Calculated properties

pristine Cu(111), reaction Ru(tmm)(CO)3 → Ru(CO)3* + tmm* (Ru(tmm)(CO)3 = tricarbonyl(trimethylenemethane)ruthenium) at a full inhibitor layer of butyltrihydroxysilane (bound by Si(nBu)(OH)3 → SiC4H11O3* + ½ H2; 5.4 per nm²), 1.48 nm² surface unit cell, gas-phase pressure of 10 Pa by transition-state theory on r2SCAN+rVV10 (remark: not checked against measurements; a surface atom is drawn up, over an unknown barrier; from a constrained structure, not a true saddle; its electronic state is in doubt; the reference layer relaxed to a lower form; with estimated vibrations) -> log10 of the prefactor of the reaction from the adsorbed state in s⁻¹ at 250 °C 13.3, log10 of the surface reaction rate constant relative to the adsorbed state, k in s⁻¹, T = 250 °C -27.1
amorphous HfO₂ surface with an OH density of 6.7 nm⁻², reaction O-H* + ZrCp(NMe2)3 → O-Zr(C5H5)(NMe2)2* + HNMe2 (ZrCp(NMe2)3 = (cyclopentadienyl)tris(dimethylamido)zirconium) at a full inhibitor layer of butanethiol (bound by BuSH + OH* → C4H9S* + H2O; 3.3 per nm²), 1.19 nm² surface unit cell, gas-phase pressure of 10 Pa by transition-state theory on r2SCAN+rVV10 (remark: not checked against measurements; a surface atom is drawn up, over an unknown barrier; from a constrained structure, not a true saddle; one patch of a glass that a learned potential made; with estimated vibrations) -> log10 of the prefactor of the reaction from the adsorbed state in s⁻¹ at 250 °C 9.7, log10 of the surface reaction rate constant relative to the adsorbed state, k in s⁻¹, T = 250 °C -6.0
pristine W(110), reaction [C6H13S]* + HfCl4 → Cl* + [C6H13S]HfCl3 at a full inhibitor layer of hexanethiol (bound by HexSH → C6H13S* + ½ H2; 6.1 per nm²), less one molecule per cell,, 1.48 nm² surface unit cell, gas-phase pressure of 10 Pa by transition-state theory on r2SCAN+rVV10 (remark: not checked against measurements; from a constrained structure, not a true saddle; the reference layer relaxed to a lower form; the top may be a constrained point on the way into the layer; with estimated vibrations) -> log10 of the prefactor of the reaction from the adsorbed state in s⁻¹ at 250 °C 11.6